DFT (r2SCAN) predicts that Sr₂Ni₃RhAs₄ (P-4m2) has a Sr 4d projected DOS at the Fermi level (states/eV per Sr atom) of 0.33, a Ni 3d projected DOS at the Fermi level (states/eV per Ni atom) of 0.62, a Rh 4d projected DOS at the Fermi level (states/eV per Rh atom) of 0.91, an As 4s projected DOS at the Fermi level (states/eV per As atom) of 0.052 and an As 4p projected DOS at the Fermi level (states/eV per As atom) of 0.42.